Calculated properties

- ordered Mg$_{0.25}$Zn$_{0.75}$Se (space group P$\bar{4}$3m), Fe at the Zn position, alloy with an ordered atomic arrangement: HSE06 (remark: less sure for a partly filled d or f shell; the host's gap may be too narrow; this method missed its lab check) ε(+/0) − E$_v$ 0.43 eV, E$_c$ − ε(+/0) 2.21 eV
- CaTiO$_3$-based perovskite alloy with 1 Na on the Ca sublattice and 1 F on the O sublattice per 8 formula units, lowest-energy configuration found, zero stress, space group Pm, pseudocubic axes a ≤ b ≤ c, single-domain response at 0 K and constant strain: PBEsol (remark: the same calculation in r2SCAN+rVV10 missed its lab check; the perovskite cell's tilts and polarity may come from its cation order; the cell is polar, so this may be a frozen ferroelectric's response; r2SCAN+rVV10 overestimates undoped CaTiO3's permittivity) effective k value along b over ±1 MV/cm 142, P$_{ind}$ along b at 1 MV/cm 12.49 μC cm⁻², stored energy density at 1 MV/cm along the b axis 4.63 J/cm³